Simulation summary

Q: What does LDA give for CTe2 (P42/mnm) (at 3 GPa) (remark: doubtful: it relaxed to a cell whose proportions differ from the given one's by over 8%)?
A: The mean atomic volume is 25.5 Å3/atom.